Calculated properties

[r²SCAN] copper tungsten oxide Cu4WO5 (space group I4): magnetization M = 0.00 μ_B/atom
[SCAN] orthorhombic DyAlO3 (remark: 4f moments left out): magnetization M = 0.00 μ_B/atom
[r²SCAN] Mg2ZnAs2 (space group P3m1): magnetization M = 0.00 μ_B/atom
[r2SCAN+U] CuScTi12O26 (space group C2/m): magnetization M = 0.00 μ_B/atom
[GGA-PBEsol] Co-Ni-Pt compound Co2Ni3Pt6 (space group I4/mmm): magnetization M = 0.73 μ_B/atom
[r²SCAN] CdTeO4 (space group Pbcn): magnetization M = 0.00 μ_B/atom
[r²SCAN] Mn2Co2Ni2SnGe (space group Amm2): magnetization M = 1.38 μ_B/atom
[r²SCAN] Ag2GeO3 (space group Pbcm): magnetization M = 0.00 μ_B/atom